Within r²SCAN, SrCaZr2O6 (P4/mmm) is found to have an effective mass of electrons of 0.53 mₑ.
Within revPBE, Co₈Sb₃As (P4mm, tetragonal) (no spin) (remark: doubtful) is found to have a density of states within about 0.4 eV of the Fermi energy of 1.460 states/eV per atom.
Within GW (G₀W₀@PBE), InS (Pnnm, orthorhombic) is found to have a computed energy band gap of 2.30 eV. Experiment gives InS (Pnnm) a band gap of 1.9 eV (orthorhombic).
Within PBEsol, In5Sc3N8 (P-4) is found to have a density of 5.678 g/cm³, a ⟨dNN⟩ of 2.113 angstrom, an a-axis length of 4.929 angstrom and a unit-cell edge length c of 9.883 angstrom.
Within r²SCAN, ZrTa₃Si₄ (Pmmm, orthorhombic) (on the lattice of NbTa3Si4) is found to have a computed energy band gap of 0.00 eV.
HfSi2O6 (C222) (+3.6% shear strain between [100] and [001]) was studied in GLLB-SC, where its effective mass of electrons equals 0.61 mₑ.
Within PBE+D3(BJ), Hf₂TiSe₆ (R3̄, rhombohedral) (+2.4% uniaxial strain along [11-20]) is found to have an a-axis length of 6.331 angstrom, a unit-cell edge length c of 17.92 angstrom, a density of 6.941 g/cm³, a ⟨dNN⟩ of 2.601 angstrom, a distance from titanium to the closest atom in its first coordination shell of 2.580 angstrom and a longest Ti bond length in the first coordination shell of 2.598 angstrom.
Within PBE, an atomically thin sheet of SnSTe is found to have a density of states within about 0.2 eV of the Fermi energy of 0.204 states/eV per atom.